First-principles data

We ran r²SCAN+rVV10 on a La2FeAlO6(100) slab (I4/m) (film thickness 10.8 Å) (remark: not the ground state) and found that its electron affinity is 4.0 eV.
When Zr substituting for Nb (Zr(Nb)) in Hf2NbC3 (P-3m1) (1 out of 4) is calculated with r²SCAN+rVV10+SOC, the density of states within about 0.4 eV of the Fermi level is 0.212 states/eV per atom.
When Sb substituting for Te (Sb(Te)) (site 1 of 5) in Ga7Te10 (R32) (1 out of 20) is calculated with r2SCAN, the substitution energy is 1.1 eV.
When a neutral vacant Ba site (Va(Ba)) (next to 4 Ba and 4 Ca) in Ba9SrCa2 (P4/mmm) (24 atoms per supercell) is calculated with r2SCAN, the density of states within about 0.4 eV of the Fermi level is 1.484 states/eV per atom.
We ran r2SCAN on a Sc2PdCuAl4(010) slab (Amm2) (film thickness 10.3 Å) and found that its density of states within about 0.2 eV of the Fermi level is 0.438 states/eV per atom.
When the (110) surface of YAu8Al2 (C2/m) (4.0 Å film) is calculated with PBEsol, the surface energy is 1.1 J/m2.
When Cd substituting for Pd (Cd(Pd)) (13-fold site) in Pd8SnAs2 (P-1) (1 out of 24) is calculated with r2SCAN, the density of states within about 0.4 eV of the Fermi level is 0.346 states/eV per atom.
When a WAlN2(11-20) slab (P3m1) (film thickness 6.0 Å) is calculated with HSE06, the electron affinity is 3.6 eV.
When Pt2Cu3Al2 (R3m) is calculated with EAM (force field) (remark: doubtful: it relaxed to a cell whose proportions differ from the given one's by over 8%; without LO-TO splitting), the highest zone-center phonon frequency is 282 cm-1.
We ran HSE06 on a neutral Pt-on-Ni antisite defect (Pt(Ni)) in Y3Pt2Ni (P21/m) (relative to the pure elements, supercell of 24 atoms) (remark: doubtful: it includes the strain energy of another functional's geometry) and found that its formation energy is -1.9 eV.
We ran PET-OMat-S (machine-learned potential) on NiGeO3 (R-3) and found that its bulk modulus is 182 GPa.
When Pd5Ag2Te (I4mm) is calculated with HSE06, the density of states within about 0.4 eV of the Fermi level is 0.298 states/eV per atom.
We ran PBEsol on a neutral vacant I site (Va(I)) (5-fold site) in Li2SnI4 (P-1) (35 atoms per supercell) and found that its mean outward shift of the defect site's first shell of neighbours is -0.038 Å and its largest shift of a host atom is 0.476 Å.
We ran optB88-vdW on a neutral vacant Ag site (Va(Ag)) in CaLa2Ag6 (P6/mmm) (27 atoms per supercell) and found that its density of states within about 0.4 eV of the Fermi level is 0.694 states/eV per atom.
When a WIr(110) slab (P4/mmm) (film thickness 5.8 Å) is calculated with WC, the work function is 4.9 eV.
When Au substituting for Ni (Au(Ni)) in CuAl2-type Ta2Ni (1 out of 8) is calculated with PET-OMat-S (machine-learned potential), the substitution energy is 1.0 eV.
We ran r2SCAN on NaSbS2 (sodium antimony disulfide) (C2/m) (remark: doubtful) and found that its hole mass (harmonic mean over directions) is 1.068 m_e.
We ran HSE06 on a film with its surfaces parallel to the (110) planes of Cs2TcBr6 (≈11-Å-thick layer with the outermost Br substituted by Cl, indices in the ordered crystal's lattice basis) (remark: doubtful: the run may have ended in a false, metastable or unconverged electronic or spin state) and found that its work function is 5.7 eV.
When Pt substituting for Au (Pt(Au)) (next to 10 Ag and 2 Au) in Au3Ag7 (P-1) (1 out of 9) is calculated with PBEsol (remark: doubtful), the density of states within about 0.4 eV of the Fermi level is 0.245 states/eV per atom.
We ran r2SCAN on HfNb2VC4 (I4/mmm) and found that its theoretical band gap is 0.0 eV.
When CuAg3 (P63/mmc) is calculated with SevenNet-0 (machine-learned potential), the volume is 17 Å³/atom.
We ran optPBE-vdW on Zn substituting for Ga (Zn(Ga)) in Ta2GaC (R3m) (25% Zn substitution) and found that its density of states within about 0.4 eV of the Fermi level is 0.326 states/eV per atom.
We ran r2SCAN on InAu2Sb (P4/mmm) and found that its lattice constant a is 4.013 Å and its lattice constant c is 5.719 Å.
When an ordered Ge0.75Si0.25(010) slab (Pmc21) (13.7 Å thick hydrogen-passivated film) is calculated with LDA, the theoretical smallest direct gap is 0.580 eV.
When MgFeRhPt (F-43m) is calculated with PBEsol+DMFT, the largest lasting moment of a d shell in the paramagnet is 2.953 μB and the largest instantaneous moment of a d shell is 3.072 μB.
We ran HSE06 on Sb substituting for Pb (Sb(Pb)) in Pb2TiNbO6 (P4/mmm) (1 out of 8) (remark: doubtful: it includes the strain energy of another functional's geometry) and found that its substitution energy is 2.2 eV.
When Cd substituting for Ga (Cd(Ga)) (site 3 of 3) in ScCu4Ga3O8 (P2/m) (1 out of 6) is calculated with r2SCAN, the substitution energy is 2.9 eV.
When Ca4CuAg3Te4F4 (I-42m) is calculated with LAK (remark: doubtful: it includes the strain energy of another functional's geometry), the energy of mixing from CaCuTeF and CaAgTeF in the P4/nmm structure is 13.84 meV/atom.
We ran r²SCAN+rVV10 on Pt2Pd8Sn (C2/m) and found that its formation energy is -0.2 eV/atom.
We ran PBEsol on a Nb3Al2C(001) slab (P4132) (film thickness 5.3 Å) and found that its surface energy is 2.8 J/m2.
We ran r2SCAN on Nb4NiInC2 (P-6m2) and found that its density of states within about 0.4 eV of the Fermi level is 0.475 states/eV per atom.
When Fe substituting for Au (Fe(Au)) in Ni4AuS8 (F-43m) (1 out of 4) is calculated with HISS, the density of states within about 0.4 eV of the Fermi level is 0.281 states/eV per atom.